Computed values

Compound; Symmetry; Method; Photoluminescence (PL) emission energy of divalent manganese from r2SCAN with a Hubbard U correction [eV]
SrCaZnF6; Cmcm; r2SCAN+U, scaled to measurement; 2.09